TiPtSi (titanium platinum silicide) (Pnma), neutral titanium vacancy, pure-element reservoirs, 24-atom supercell; MACE-MPA-0 (machine-learned potential); formation energy 2.84 eV
WSSe (P-3m1), sheet, 5 layers; PBE+D3(BJ); mean distance to the nearest neighbour 2.453 Å; height between the outermost atoms 28.23 Å; mean spacing of the layers 6.243 Å
Si2CO6 (C2); PBEsol; computed widest gap near the Fermi level 6.355 eV; computed gap between filled and empty levels 6.355 eV
2H-AlP, (10-10)-oriented surface, 13.4 Å thick film; PBE; ionization energy 5.70 eV
W2MoS6O3 (Cmmm); LAK (remark: doubtful: it includes the strain energy of another functional's geometry); formation energy -0.81 eV per atom
SnGeSi3 (R3m); r2SCAN+rVV10+SOC; density of states within about 0.4 eV of the Fermi level 0.041 states/eV per atom
AgCuO (silver copper oxide) (P4322), (100)-oriented surface, 8.8 Å thick film; optB88-vdW; work function 5.56 eV
ZrSiGe2O8 (P2/m); PBEsol; formation energy -2.38 eV per atom
ordered Ga0.25Al0.75N (P-43m), oxygen incorporated on the nitrogen sublattice, site fraction 1/16; PBEsol; lattice constant a 4.412 Å; mean distance from the doped site to its 4 nearest neighbours 1.980 Å; change in volume per atom 0.369 %
NbMoSe2Te2 (P-6m2); rev-vdW-DF2; density of states within about 0.4 eV of the Fermi level 0.508 states/eV per atom
SnCdSSe (R3m); rVV10; volume 29.9 Å³ per atom
Ti2Ni2GePt (Pmn21); r2SCAN (remark: doubtful: it includes the strain energy of another functional's geometry); formation energy -0.59 eV per atom
ordered Ga0.5Al0.5N (Pmn21); PBE; volume 11.2 Å³ per atom
Ni3Sn2Sb2 (nickel tin antimonide) (C2/m), (001)-oriented surface, 5.0 Å thick film; LDA; surface energy 0.64 J/m²
PdNiGeSi (P21/m); PET-OMat-S (machine-learned potential); bulk modulus 134 GPa
Cs6OCl4 (R-3c); PBEsol; formation energy -1.78 eV per atom